Calculated properties

ωB97M-V//r2SCAN+rVV10 predicts that the reaction O-H* + HfCpCl3 → O-HfCl3* + CpH (HfCpCl3 = trichloro(cyclopentadienyl)hafnium) at a full inhibitor layer of (dimethylamino)trimethylsilane (bound by SiMe3(NMe2) + H* → SiC3H9* + C2H7N; 2.8 per nm²), less one molecule per cell, on amorphous SiO2 with 4.1 OH per nm² (1.45 nm² cell) (remark: not checked against measurements; one patch of a glass that a learned potential made; the slab has a lower form) has a transition-state energy (relative to the separated reactants) of 0.79 eV, an activation barrier (from the adsorbed state) of 1.64 eV, a shift of the transition-state energy by the inhibitor (inhibited less uninhibited surface, each at its best site) of 0.68 eV, a reaction energy (from the separated reactants to the adsorbed products) of -0.51 eV and a reaction energy (from the separated reactants to the separated products) of 0.05 eV.
rev-vdW-DF2//r2SCAN+rVV10 predicts that the reaction CCTBA → Co2(CO)6* + C6H10* (CCTBA = dicobalt hexacarbonyl tert-butylacetylene) on Ru (0001), bare (1.01 nm² periodic slab model) (remark: r2SCAN+rVV10 missed its lab check on barriers; a higher saddle may lie on the way; crowded by its periodic images; the saddle covers only part of the step; the saddle may be that of another motion) has a transition-state energy (relative to the separated reactants) of -5.76 eV.
rev-vdW-DF2//r2SCAN+rVV10 gives the reaction O-H* + MoO2Cl2 → O-MoO2Cl* + HCl at a full inhibitor layer of bis(dimethylamino)dimethylsilane (bound by SiMe2(NMe2)2 + H* → SiC4H12N* + C2H7N; 1.8 per nm²), less one molecule per cell, on a-Al2O3 slab with 7.2 surface OH per nm² (1.11 nm² periodic slab model) (remark: not checked against measurements; one patch of a glass that a learned potential made; the slab has a lower form) a transition-state energy (relative to the separated reactants) of -0.59 eV, an activation barrier (from the adsorbed state) of 0.65 eV, a reaction energy (from the separated reactants to the adsorbed products) of -1.14 eV and a reaction energy (from the separated reactants to the separated products) of -0.69 eV.
optB88-vdW//r2SCAN+rVV10 predicts that the reaction [C5HF6O2]* + HfCp(NMe2)3 → NMe2* + [C5HF6O2]Hf(C5H5)(NMe2)2 (HfCp(NMe2)3 = (cyclopentadienyl)tris(dimethylamido)hafnium) at a full inhibitor layer of hexafluoroacetylacetone (enol) (bound by Hhfac + NH2* → C5HO2F6* + NH3; 1.7 per nm²), less one molecule per cell, on amorphous Si3N4 with 4.3 NH2 and 4.3 NH per nm² (1.16 nm² cell) (remark: not checked against measurements; a higher saddle may lie on the way; from a constrained structure, not a true saddle; its edge-sharing tetrahedra may be unusually reactive; one patch of a glass that a learned potential made; other bonds change too; the slab has a lower form) has a transition-state energy (relative to the separated reactants) of 1.10 eV and an activation barrier (from the adsorbed state) of 2.49 eV.
optB88-vdW//r2SCAN+rVV10 predicts that the reaction [C5H14NSi]* + HfI4 → I* + [C5H14NSi]HfI3* at a full inhibitor layer of (dimethylamino)trimethylsilane (bound by SiMe3(NMe2) → SiC5H14N* + ½ H2; 2.0 per nm²) on W (110), bare (1.48 nm² periodic slab model) (remark: not checked against measurements; the top may be a constrained point on the way into the layer) has a transition-state energy (relative to the separated reactants) of 0.66 eV and an activation barrier (from the adsorbed state) of 1.29 eV.
r2SCAN+rVV10 gives the reaction HfI4 → HfI3* + I* at a full inhibitor layer of 3-hexyne (bound by hexyne → C6H9* + ½ H2; 2.7 per nm²) on Cu (111), bare (1.48 nm² periodic slab model) (remark: not checked against measurements; the inhibitors move aside, over an unknown barrier) a transition-state energy (relative to the separated reactants) of -1.17 eV, an activation barrier (from the adsorbed state) of 0.20 eV, a shift of the transition-state energy by the inhibitor (inhibited less uninhibited surface, each at its best site) of 1.46 eV and a reaction energy (from the separated reactants to the adsorbed products) of -1.25 eV.
ωB97M-V//r2SCAN+rVV10 predicts that the reaction O-H* + SiMe3(NMe2) → O-SiMe3* + HNMe2 (SiMe3(NMe2) = (dimethylamino)trimethylsilane) on hydroxylated monoclinic HfO2(-111), with 2.3 terminal OH and 2.3 bridging OH per nm² (1.31 nm² cell) (remark: r2SCAN+rVV10 missed its lab check on barriers; the reference surface relaxed to a lower form) has a transition-state energy (relative to the separated reactants) of -0.49 eV.
optB88-vdW//r2SCAN+rVV10 predicts that the reaction RuO4 → RuO2* + O* + O* (in which further bonds part too) on TiN(100) (clean surface) (1.16 nm² periodic slab model) (remark: r2SCAN+rVV10 missed its lab check on barriers; a higher saddle may lie on the way; other bonds change too) has a transition-state energy (relative to the separated reactants) of -6.07 eV.
optB88-vdW//r2SCAN+rVV10 gives the reaction O-H* + Ru(tmm)(CO)3 → O-Ru(CO)3(tmm·H)* (Ru(tmm)(CO)3 = tricarbonyl(trimethylenemethane)ruthenium) at a full inhibitor layer of 3-hexyne (bound by hexyne + H* → C6H11*; 2.8 per nm²), less one molecule per cell, on Cu2O(100) surface bearing 5.6 bridging OH groups per nm², representing the native oxide of copper (1.43 nm² periodic slab model) (remark: not checked against measurements) a transition-state energy (relative to the separated reactants) of 0.66 eV, an activation barrier (from the adsorbed state) of 1.67 eV, a shift of the transition-state energy by the inhibitor (inhibited less uninhibited surface, each at its best site) of 0.49 eV and a reaction energy (from the separated reactants to the adsorbed products) of -0.01 eV.